First-principles data

With GGA-PBE, we obtain for SrTl2 [P63/mmc] a mass per unit volume of 8.32 g cm⁻³, an energy relative to competing phases of -15 meV per atom, a cohesive energy of 2.22 eV per atom and a DOS(EF) of 0.30 per eV per atom.

With HSE06 with spin-orbit coupling, we obtain for Ag2Br6Pd [C2/m] a HSE06+SOC band gap of 0.51 eV, a HSE06 spin-splitting energy ΔE at the VBM of 0.000 meV, a VBM Rashba splitting coefficient calculated with HSE06 of 0.00 eV Å, a HSE06 spin splitting at the conduction band minimum of 0.000 meV, a Rashba parameter at the conduction band minimum (HSE06) of 0.00 eV Å and a valley splitting energy at the top of the valence band with the HSE06 hybrid functional of 0.000 meV.

With r²SCAN+rVV10, we obtain for KLiS·3H2O [R3] a mass per unit volume of 1.52 g cm⁻³, an energy relative to competing phases of 41 meV per atom and a cohesive energy of 3.50 eV per atom.

Calculations on Sr2LuTaO6 [I4/m] with r²SCANh yield a computed Eg^dir of 5.19 eV, a mass per unit volume of 7.58 g cm⁻³ and an energy relative to competing phases of 10 meV per atom.